a Si dangling bond (backed by two Si and one Ge) near the interface of SiO2 on Si0.75Ge0.25(110) strained to Si, 0.8 Å into the Si0.75Ge0.25 from interface 2, total charge 0, reaction: Si-H → bare Si + H in a nearby bond by r2SCAN meta-GGA (remark: one path at one site in one model; the products have a lower arrangement; the same calculation in HSE06 missed its lab check) -> energy of the final state relative to the initial state 2.01 eV
a Ga dangling bond (backed by three N) near the interface of SiO2 on the polar faces of Al0.25Ga0.75N, 0.6 Å into the Al0.25Ga0.75N from interface 1, the metal face, (0001), of Al0.25Ga0.75N against SiO2, total charge 0, reaction: among the atoms of Ga• + NH3, a step that breaks Ga-N and N-H and forms Al-N and Ga-H by r2SCAN+rVV10 (remark: one path at one site in one model; an end point may not be fully relaxed; the path dips below its end; not checked against measurements) -> energy of the final state relative to the initial state 0.77 eV
•As(Ga2As) dangling bond near the Al₂O₃/GaAs(001) interface with As termination, 1.2 Å into the GaAs from interface 1, the upper As-terminated (001) face of GaAs against Al2O3, total charge 0, reaction: among the atoms of As• + HCl, a step that breaks Cl-H and forms As-H by HSE06 hybrid DFT (remark: one path at one site in one model; not checked against measurements) -> energy of the final state relative to the initial state -1.75 eV
near-interface N vacancy in Al₂SiO₅/GaN(0001), 0.8 Å into the GaN from interface 2, the N face, (000-1), of GaN against Al2SiO5, total charge +1, reaction: among the atoms of the N vacancy + H2, a step that breaks Ga-H and Si-H and forms Ga-H and Si-H by HSE06 hybrid DFT (remark: one path at one site in one model; not checked against measurements) -> energy of the final state relative to the initial state 0.00 eV
a regular Hf-O bond near the interface of orthorhombic Hf0.5Zr0.5O2(100) on amorphous SiO2, 0.2 Å into the orthorhombic Hf0.5Zr0.5O2 from interface 1, total charge 0, reaction: among the atoms of Hf-O + HF, a step that breaks Zr-O, Hf-O, Hf-O, Hf-O, Si-O and F-H and forms Zr-O, Hf-O, Hf-O, Si-F and O-H by r2SCAN meta-GGA (remark: one path at one site in one model; an end point may not be fully relaxed; the path dips below its end; not checked against measurements) -> energy of the final state relative to the initial state -0.08 eV